Crystal & Case & Theory & Remark & Result \\
\hline
amorphous indium gallium zinc oxide with an atomic ratio of In:Ga:Zn = 3:1:2 & Zn atom (with a share of the trapped electrons; neighbours O at 1.90, 2.08 and 2.35 Å; nearest metal Ga at 2.42 Å; 2.07 Å from the defect) at an O vacancy holding one H (charge -1; as H on metal; the missing O was bonded to 1 In, 1 Ga and 2 Zn; nearest metals Ga at 2.0 Å, Zn at 2.1 Å, Zn at 2.1 Å, In at 2.5 Å and Ga at 3.3 Å) & LAK on r2SCAN geometries & such values missed their lab check; a learned potential made the glass; it may ionize in a larger cell; metals trap two of the electrons, and in HSE06 such forms are almost never as stable as charge +1; the sign means little, as η is near 1 & ⁶⁷Zn quadrupole coupling constant (C_Q) 34.1 MHz; asymmetry η$_Q$ of the quadrupole coupling tensor 0.92 \\
amorphous indium gallium zinc oxide with an atomic ratio of In:Ga:Zn = 3:1:1 & Zn atom (bonded to 4 O at 1.97 to 2.05 Å), defect-free, quenched sample 5 & r2SCAN & such values missed their lab check; a learned potential made the glass & ⁶⁷Zn quadrupole coupling constant (C_Q) 15.2 MHz; asymmetry η$_Q$ of the quadrupole coupling tensor 0.20 \\
amorphous In-Ga-Zn oxide (In:Ga:Zn = 1:1:4) & Zn atom (bonded to 4 O; 3.58 Å from the defect) at interstitial H (charge -1; as a hydroxyl; nearest metals Zn at 2.5 Å, Zn at 2.7 Å, Zn at 2.8 Å, Zn at 2.8 Å and Ga at 3.0 Å) & LAK on r2SCAN geometries & such values missed their lab check; a learned potential made the glass; metals trap two of the electrons, and in HSE06 such forms are almost never as stable as charge +1 & ⁶⁷Zn quadrupole coupling constant (C_Q) 23.8 MHz \\
amorphous indium gallium zinc oxide with an atomic ratio of In:Ga:Zn = 4:2:3 & Zn atom (bonded to 4 O; 3.87 Å from the defect) at an O vacancy holding one H (charge -1; as H on metal; the missing O was bonded to 2 In and 2 Zn; nearest metals In at 1.7 Å, In at 2.1 Å, Zn at 2.3 Å, Zn at 2.3 Å and In at 3.2 Å) & LAK on r2SCAN geometries & such values missed their lab check; a learned potential made the glass; metals trap two of the electrons, and in HSE06 such forms are almost never as stable as charge +1 & ⁶⁷Zn quadrupole coupling constant (C_Q) 23.0 MHz \\
amorphous In-Zn oxide (In:Zn = 2:1) & Zn atom (bonded to 4 O at 1.89 to 2.06 Å), defect-free, quenched sample 4 & HSE06 on r2SCAN geometries & such values missed their lab check; a learned potential made the glass & ⁶⁷Zn quadrupole coupling constant (C_Q) 25.2 MHz \\
amorphous indium gallium zinc oxide with an atomic ratio of In:Ga:Zn = 2:1:3 & Zn atom (bonded to 4 O; 2.14 Å from the defect) at an O vacancy (charge +2; the missing O was bonded to 3 In and 1 Zn; nearest metals Zn at 2.1 Å, In at 2.2 Å, In at 2.4 Å, In at 2.6 Å and In at 3.5 Å) & LAK on r2SCAN geometries & such values missed their lab check; a learned potential made the glass; includes a lasting rearrangement of the glass & ⁶⁷Zn quadrupole coupling constant (C_Q) 27.3 MHz \\
amorphous In-Zn oxide (In:Zn = 1:5) & Zn atom (bonded to 4 O; 2.82 Å from the defect) at an O vacancy holding one H (charge +1; as H on metal; the missing O was bonded to 1 In and 3 Zn; nearest metals Zn at 2.1 Å, Zn at 2.2 Å, Zn at 2.4 Å, In at 2.4 Å and Zn at 3.1 Å) & HSE06 on r2SCAN geometries & such values missed their lab check; a learned potential made the glass; the sign means little, as η is near 1 & ⁶⁷Zn quadrupole coupling constant (C_Q) -17.5 MHz \\
Ga-Zn-O in the amorphous phase (Ga:Zn at. ratio 1:2) & Zn atom (bonded to 5 O at 1.95 to 2.27 Å), defect-free, quenched sample 3 & r2SCAN & such values missed their lab check; a learned potential made the glass & ⁶⁷Zn quadrupole coupling constant (C_Q) 21.1 MHz; asymmetry η$_Q$ of the quadrupole coupling tensor 0.49 \\
Ga-Zn-O in the amorphous phase (Ga:Zn at. ratio 1:5) & Zn atom (bonded to 4 O at 1.88 to 2.27 Å), defect-free, quenched sample 5 & HSE06 on r2SCAN geometries & such values missed their lab check; a learned potential made the glass & ⁶⁷Zn quadrupole coupling constant (C_Q) 27.2 MHz \\
In-Zn-O in the amorphous phase (In:Zn at. ratio 1:3) & Zn atom (bonded to 4 O at 1.95 to 2.03 Å), defect-free, quenched sample 6 & HSE06 on r2SCAN geometries & such values missed their lab check; a learned potential made the glass & ⁶⁷Zn quadrupole coupling constant (C_Q) -21.6 MHz \\
amorphous indium gallium zinc oxide with an atomic ratio of In:Ga:Zn = 5:1:6 & Zn atom (with a share of the trapped electrons; neighbours O at 1.90, 1.94 and 2.04 Å; nearest metal In at 2.53 Å; 2.26 Å from the defect) at interstitial H (charge -1; as a hydroxyl; nearest metals Zn at 2.3 Å, Zn at 2.4 Å, Zn at 2.5 Å, In at 2.5 Å and Zn at 2.8 Å) & LAK on r2SCAN geometries & such values missed their lab check; a learned potential made the glass; it may ionize in a larger cell; metals trap two of the electrons, and in HSE06 such forms are almost never as stable as charge +1 & ⁶⁷Zn quadrupole coupling constant (C_Q) 17.1 MHz; asymmetry η$_Q$ of the quadrupole coupling tensor 0.46 \\
In-Zn-O in the amorphous phase (In:Zn at. ratio 1:2) & Zn atom (neighbours O at 1.92, 2.01, 2.14 and 2.25 Å; H at 1.69 Å; nearest metal Zn at 2.80 Å; 1.69 Å from the defect) at an O vacancy holding one H (charge +1; as H on metal; the missing O was bonded to 1 In and 3 Zn; nearest metals Zn at 1.7 Å, Zn at 2.0 Å, Zn at 2.3 Å, In at 2.8 Å and In at 3.1 Å) & r2SCAN & such values missed their lab check; a learned potential made the glass; includes a lasting rearrangement of the glass & ⁶⁷Zn quadrupole coupling constant (C_Q) -22.3 MHz; asymmetry η$_Q$ of the quadrupole coupling tensor 0.62 \\
amorphous InGaZnO4 of low density (5.53 g/cm³) & Zn atom (bonded to 5 O; 2.88 Å from the defect) at two interstitial H from a split H2 (charge 0; as one H on metal and a hydroxyl; the metals nearest to either H are Zn at 1.6 Å, Ga at 2.4 Å, Zn at 2.5 Å, Ga at 2.6 Å and Zn at 2.7 Å) & HSE06 on r2SCAN geometries & such values missed their lab check; a learned potential made the glass; the sign means little, as η is near 1 & ⁶⁷Zn quadrupole coupling constant (C_Q) 17.8 MHz \\
amorphous indium gallium zinc oxide with an atomic ratio of In:Ga:Zn = 1:3:6 & Zn atom (bonded to 4 O; 3.30 Å from the defect) at an O vacancy (charge +2; the missing O was bonded to 1 Ga and 3 Zn; nearest metals Zn at 1.7 Å, Ga at 2.3 Å, Ga at 2.6 Å, Zn at 2.8 Å and Zn at 2.8 Å) & HSE06 on r2SCAN geometries & such values missed their lab check; a learned potential made the glass; includes a lasting rearrangement of the glass & ⁶⁷Zn quadrupole coupling constant (C_Q) -21.9 MHz \\
Ga-Zn-O in the amorphous phase (Ga:Zn at. ratio 5:1) & Zn atom (bonded to 4 O; 3.10 Å from the defect) at an O vacancy with two H 2.7 and 4.2 Å away (charge +2; as one H on metal and a hydroxyl; the missing O was bonded to 3 Ga; the metals nearest to the vacant site are Ga at 2.0 Å, Ga at 2.1 Å, Ga at 2.4 Å, Ga at 2.8 Å and Ga at 3.4 Å) & HSE06 on r2SCAN geometries & such values missed their lab check; a learned potential made the glass & ⁶⁷Zn quadrupole coupling constant (C_Q) -12.5 MHz \\
amorphous In-Ga-Zn oxide (In:Ga:Zn = 3:2:1) & Zn atom (neighbours O at 1.93, 1.96 and 1.99 Å; H at 1.63 Å; nearest metal In at 3.12 Å; 1.63 Å from the defect) at an O vacancy holding two H (charge +2; as one H on metal and a hydroxyl; the missing O was bonded to 1 In, 1 Ga and 1 Zn; nearest metals Zn at 1.9 Å, Ga at 1.9 Å, In at 2.3 Å, Ga at 3.3 Å and In at 3.7 Å) & HSE06 on r2SCAN geometries & such values missed their lab check; a learned potential made the glass & ⁶⁷Zn quadrupole coupling constant (C_Q) 15.6 MHz; asymmetry η$_Q$ of the quadrupole coupling tensor 0.66 \\
amorphous indium gallium zinc oxide with an atomic ratio of In:Ga:Zn = 10:1:1 & Zn atom (bonded to 4 O; 3.63 Å from the defect) at an O vacancy (charge 0; the missing O was bonded to 3 In; nearest metals In at 2.1 Å, In at 2.2 Å, In at 2.8 Å, In at 3.6 Å and In at 3.6 Å) & r2SCAN & such values missed their lab check; a learned potential made the glass; it may ionize in a larger cell; includes a lasting rearrangement of the glass & ⁶⁷Zn quadrupole coupling constant (C_Q) 26.3 MHz; asymmetry η$_Q$ of the quadrupole coupling tensor 0.51 \\
Ga-Zn-O in the amorphous phase (Ga:Zn at. ratio 1:1) & Zn atom (bonded to 6 O; 3.73 Å from the defect) at an O vacancy holding one H (charge -1; as H on metal; the missing O was bonded to 2 Ga and 2 Zn; nearest metals Ga at 1.1 Å, Ga at 1.7 Å, Zn at 2.3 Å, Zn at 2.4 Å and Zn at 3.5 Å) & LAK on r2SCAN geometries & such values missed their lab check; a learned potential made the glass; metals trap two of the electrons & ⁶⁷Zn quadrupole coupling constant (C_Q) 18.9 MHz \\
amorphous Ga-Zn oxide (Ga:Zn = 2:1) & Zn atom (bonded to 4 O; 2.42 Å from the defect) at interstitial H (charge +1; as a hydroxyl; nearest metals Zn at 2.4 Å, Ga at 2.5 Å, Ga at 2.8 Å, Ga at 2.8 Å and Ga at 2.9 Å) & r2SCAN & such values missed their lab check; a learned potential made the glass; includes a lasting rearrangement of the glass & ⁶⁷Zn quadrupole coupling constant (C_Q) -25.7 MHz; asymmetry η$_Q$ of the quadrupole coupling tensor 0.59 \\
amorphous indium gallium zinc oxide with an atomic ratio of In:Ga:Zn = 1:4:1 & Zn atom (bonded to 4 O; 2.42 Å from the defect) at an O vacancy holding two H (charge 0; as two H on metals; the missing O was bonded to 2 Ga and 1 Zn; nearest metals Ga at 1.8 Å, Ga at 2.4 Å, Zn at 2.6 Å, Ga at 3.0 Å and Ga at 3.6 Å) & r2SCAN & such values missed their lab check; a learned potential made the glass; includes a lasting rearrangement of the glass & ⁶⁷Zn quadrupole coupling constant (C_Q) 28.7 MHz; asymmetry η$_Q$ of the quadrupole coupling tensor 0.82 \\
amorphous indium gallium zinc oxide with an atomic ratio of In:Ga:Zn = 2:1:2 & Zn atom (bonded to 4 O; 3.85 Å from the defect) at an O vacancy with one H 3.5 Å away (charge -1; as H on metal; the missing O was bonded to 1 In, 1 Ga and 1 Zn; the metals nearest to the vacant site are Zn at 1.7 Å, In at 1.9 Å, In at 2.4 Å, Zn at 3.3 Å and In at 3.4 Å) & r2SCAN & such values missed their lab check; a learned potential made the glass; it may ionize in a larger cell; metals trap two of the electrons, and in HSE06 such forms are almost never as stable as charge +1 & ⁶⁷Zn quadrupole coupling constant (C_Q) -17.2 MHz; asymmetry η$_Q$ of the quadrupole coupling tensor 0.51 \\
amorphous indium gallium zinc oxide with an atomic ratio of In:Ga:Zn = 1:1:2 & Zn atom (bonded to 4 O; 3.48 Å from the defect) at interstitial H (charge -1; as a hydroxyl; nearest metals Zn at 2.2 Å, In at 2.4 Å, Zn at 2.4 Å, Zn at 2.7 Å and Zn at 3.0 Å) & r2SCAN & such values missed their lab check; a learned potential made the glass; it may ionize in a larger cell; metals trap two of the electrons, and in HSE06 such forms are almost never as stable as charge +1 & ⁶⁷Zn quadrupole coupling constant (C_Q) -23.5 MHz; asymmetry η$_Q$ of the quadrupole coupling tensor 0.62 \\
amorphous indium gallium zinc oxide with an atomic ratio of In:Ga:Zn = 2:1:1 & Zn atom (bonded to 5 O at 1.93 to 2.26 Å), defect-free, quenched sample 8 & r2SCAN & such values missed their lab check; a learned potential made the glass & ⁶⁷Zn quadrupole coupling constant (C_Q) 29.7 MHz; asymmetry η$_Q$ of the quadrupole coupling tensor 0.60 \\